At the DFT (PBEsol) level, ordered AgAlSe$_{1.5}$Te$_{0.5}$ in C2 shows a transverse speed of sound in a polycrystal of 1.857 km/s and an elastic Debye temperature of 211.7 K.
At the DFT (PBEsol) level, SrPb5Te6 in C2/m (at 1.5 GPa) shows a lowest optical phonon at the zone centre (negative if imaginary) of 34.42 cm⁻¹.
At the HISS level, Pb$_{2}$SnSTe$_{2}$ in P3m1 (at 6 GPa) shows a calculated smallest direct gap of 0.450 eV.
At the rev-vdW-DF2 level, PbSH$_{2}$ in Cm shows a volume of 22.6 Å³/atom.